Mg2Zn2OTe3 in Cm, monoclinic / r2SCAN+D3(BJ)-ATM (remark: doubtful: it includes the strain energy of another functional's geometry) / formation energy: -0.97 eV per atom